At the HSE level, cubic Rb₂BiIO₆ (space group Fm-3m) (remark: doubtful: two programs disagree under PBEsol) shows a theoretical energy band gap of 2.40 eV.